Computed values

Formula, Space group, Case, Method, Remark, Result
orthorhombic CdZnTe2, "Pmm2, No. 25", (001)-plane biaxial strain: -2%, DFT-r2SCAN, -, energy difference ΔE with respect to the unstrained lattice 4.298 meV per atom; ⟨σ_∥⟩ (tension positive) -1.107 GPa
triclinic LaYO4, "P1, No. 1", (010)-plane biaxial strain: +4.5%, r2SCAN+rVV10, -, energy difference ΔE with respect to the unstrained lattice 31.20 meV per atom; ⟨σ_∥⟩ (tension positive) 7.393 GPa
monoclinic Sr3Ca5As4, "C2, No. 5", [010]–[001] shear strain: +1.12%, MACE-MPA-0+D3(BJ) (machine-learned potential), -, energy difference ΔE with respect to the unstrained lattice 0.290 meV per atom; shear stress component 0.292 GPa
NaCl-type SrO, -, under uniaxial strain of +0.75% in the [001] direction, DFT (LDA), -, energy difference ΔE with respect to the unstrained lattice 0.539 meV per atom; applied uniaxial stress (σ > 0 for tension) 1.376 GPa
GeSb4Se7, P-3m1, +1.5% shear strain between [1-100] and [0001], DFT (LDA), -, energy difference ΔE with respect to the unstrained lattice 0.722 meV per atom; shear stress component 0.640 GPa
CsSnH, Ama2, +2.25% shear strain between [010] and [100], DFT-PBEsol, -, energy difference ΔE with respect to the unstrained lattice 0.115 meV per atom; shear stress component 0.051 GPa
In3BN3P, P3m1, +1% biaxial strain in the (11-20) plane, DFT-PBEsol, -, energy difference ΔE with respect to the unstrained lattice 2.464 meV per atom; ⟨σ_∥⟩ (tension positive) 2.723 GPa
orthorhombic Sr2ZnO3, "Pnma, No. 62", "(100) in-plane biaxial strain of +2%, no out-of-plane cell relaxation", DFT-r2SCAN, doubtful: two programs disagree under PBEsol, energy difference ΔE with respect to the unstrained lattice 7.380 meV per atom
trigonal In4Al2AsSb5, "P3m1, No. 156", "(0001) in-plane biaxial strain of +2%, no out-of-plane cell relaxation", PET-OMat-S (machine-learned potential), -, energy difference ΔE with respect to the unstrained lattice 8.140 meV per atom; ⟨σ_∥⟩ (tension positive) 1.854 GPa
orthorhombic InVO4, "Cmcm, No. 63", under uniaxial strain of +0.8% in the [100] direction, DFT-PBEsol, -, energy difference ΔE with respect to the unstrained lattice 0.379 meV per atom; applied uniaxial stress (σ > 0 for tension) 1.126 GPa
YVO4, I41/amd, +4.5% shear strain between [001] and [100], r2SCAN+D3(BJ), -, energy difference ΔE with respect to the unstrained lattice 4.140 meV per atom; shear stress component 2.232 GPa
rhombohedral Ti2W3, "R-3m, No. 166", (0001)-plane biaxial strain: +2%, MACE-MPA-0 (machine-learned potential), -, energy difference ΔE with respect to the unstrained lattice 12.40 meV per atom; ⟨σ_∥⟩ (tension positive) 6.135 GPa
wurtzite InAs, "P63mc, No. 186", under uniaxial strain of +1% in the [11-20] direction, PET-MAD-S 1.6 (machine-learned potential), -, energy difference ΔE with respect to the unstrained lattice 0.646 meV per atom; applied uniaxial stress (σ > 0 for tension) 0.732 GPa
monoclinic Cu2CdSnSeTe3, "Cm, No. 8", under uniaxial strain of -3% in the [010] direction, DFT-HSE06, -, energy difference ΔE with respect to the unstrained lattice 5.004 meV per atom; applied uniaxial stress (σ > 0 for tension) -1.844 GPa
orthorhombic In4NAs3, "Amm2, No. 38", (001)-plane biaxial strain: -0.75%, DFT-HSE06, -, energy difference ΔE with respect to the unstrained lattice 0.763 meV per atom; ⟨σ_∥⟩ (tension positive) -0.617 GPa
orthorhombic In2Al2NP3, "Pmm2, No. 25", under uniaxial strain of -3% in the [010] direction, GFN1-xTB (tight binding), -, energy difference ΔE with respect to the unstrained lattice 5.242 meV per atom; applied uniaxial stress (σ > 0 for tension) -2.666 GPa
cubic TiPd7, "Fm-3m, No. 225", (001)-plane biaxial strain: +3%, PET-OMat-S (machine-learned potential), -, energy difference ΔE with respect to the unstrained lattice 11.67 meV per atom; ⟨σ_∥⟩ (tension positive) 4.081 GPa
rhombohedral Hg2SeTe, "R3m, No. 160", (11-20)-plane biaxial strain: +4.5%, DFT-r2SCAN, -, energy difference ΔE with respect to the unstrained lattice 27.23 meV per atom; ⟨σ_∥⟩ (tension positive) 2.951 GPa
CdHgZn2S4, R3m, -4.5% uniaxial strain along [11-20], PBEsol+U, -, energy difference ΔE with respect to the unstrained lattice 9.308 meV per atom; applied uniaxial stress (σ > 0 for tension) -2.961 GPa
tetragonal Zn5Se4Te, "I-4m2, No. 119", (100)-plane biaxial strain: -1%, Stillinger-Weber (force field), -, energy difference ΔE with respect to the unstrained lattice 1.929 meV per atom; ⟨σ_∥⟩ (tension positive) -1.314 GPa
orthorhombic Ga3AlPAs3, "Amm2, No. 38", "(001) in-plane biaxial strain of +1.5%, no out-of-plane cell relaxation", PET-OMAD-S+D3(BJ) (machine-learned potential), -, energy difference ΔE with respect to the unstrained lattice 4.780 meV per atom; ⟨σ_∥⟩ (tension positive) 2.295 GPa
orthorhombic SiSSe, "Ima2, No. 46", (010)-plane biaxial strain: +2%, DFT (LDA), doubtful: it relaxed to a cell whose proportions differ from the given one's by over 8%, energy difference ΔE with respect to the unstrained lattice 3.510 meV per atom; ⟨σ_∥⟩ (tension positive) 1.151 GPa
rhombohedral VB2, "R-3m, No. 166", under uniaxial strain of -1.6% in the [0001] direction, SevenNet-0 (machine-learned potential), -, energy difference ΔE with respect to the unstrained lattice 2.303 meV per atom; applied uniaxial stress (σ > 0 for tension) -5.436 GPa
rhombohedral Pb4SnSe2Te3, "R3m, No. 160", (0001)-plane biaxial strain: -3%, GFN1-xTB (tight binding), -, energy difference ΔE with respect to the unstrained lattice 12.31 meV per atom; ⟨σ_∥⟩ (tension positive) -2.227 GPa